Simulation summary

AgHg2InS4 (No. 8), antimony substitutional on mercury (SbHg) (site 1 of 2), on 1 of 8 sublattice sites by r2SCAN+D3(BJ) → substitutional energy 1.03 eV
Au2SiTe4, thin (101)-oriented layer, ~10 Å thick, indexed on the ordered crystal's axes by DFT-HSE06 → work function Φ 5.12 eV
ZrTiPt2Si2 (No. 26) by DFT-r2SCAN → formation energy from the elements -1.14 eV atom⁻¹
Al (No. 139), vanadium on a lattice site, on 1 of 36 sublattice sites by AM05 (remark: doubtful: it includes the strain energy of another functional's geometry) → substitutional energy -0.50 eV
ScNb2O6 (No. 14), (010) slab, slab thickness = 9.5 Å by MS-PBEl → VBM depth below vacuum 4.50 eV
Ta4Rh5 (No. 139) by DFT-r2SCAN → average volume per atom 15.5 Å3/atom
Mg3CdZn2Te6 (No. 8), neutral antisite cadmium on the magnesium sublattice (CdMg) (site 3 of 3), 36 atoms per supercell, pure elements as reference by DFT-PBEsol → formation energy 0.88 eV
BaRu2Ge2 (No. 70), (100) slab, slab thickness = 9.5 Å by AM05 → density of electronic states g(E) within roughly 0.2 eV on either side of the Fermi level 0.830 states/eV per atom
CaAgZn4 (F-43m), neutral Ca-on-Ag antisite, 24-atom cell by LDA+SOC → density of electronic states g(E) within roughly 0.4 eV on either side of the Fermi level 0.369 states/eV per atom
Nb3Au2 (I4/mmm) by DFT-r2SCAN → formation energy from the elements -0.20 eV atom⁻¹
V4SeS3 (No. 6) by PET-OMat-S (machine-learned potential) → formation energy from the elements -0.80 eV atom⁻¹
In3Ga2PSb4 (No. 160) by DFT-PBEsol → density of electronic states g(E) within roughly 0.4 eV on either side of the Fermi level 0.109 states/eV per atom
MgC2 (No. 136), copper substitutional on magnesium (CuMg), on 1 of 16 sublattice sites by DFT-HSE06 → calculated widest band gap in the vicinity of the Fermi level 2.683 eV, calculated electronic gap between occupied and empty levels 2.683 eV, net μ_spin per cell 1 μB, maximum local spin moment 0.626 μB
ScInAl2N4 (No. 156), neutral missing indium atom (VIn), 32 atoms/cell by TPSS → net μ_spin per cell 3 μB, maximum local spin moment 0.476 μB
BaNiO3 (P63mc), Pb substituting for Ni, 1 in 6 by DFT-PBEsol → calculated widest band gap in the vicinity of the Fermi level 1.143 eV, calculated electronic gap between occupied and empty levels 1.143 eV
1T-TiS2 (P-3m1), As substituting for Ti, 1 in 9 by HSE06+D3(BJ) (remark: doubtful: it includes the strain energy of another functional's geometry) → substitutional energy 4.92 eV